## amorphous SiO2 with a surface OH density of 4.1 nm⁻², Si atom (in a molecule with no bond to the surface; bonded to 3 O and C) of intact adsorbed (3-aminopropyl)triethoxysilane, at a coverage of 0.69/nm²
r2SCAN+rVV10 results
remark: one small patch, and a learned potential made the glass; the surface is metastable, as it has a lower form
length of the shortest silicon–oxygen bond: 1.62 Å
maximum Si–O bond length: 1.67 Å
Si–C bond length: 1.85 Å
Δz above the uppermost heavy atom of the adsorbate-free surface: 1.3 Å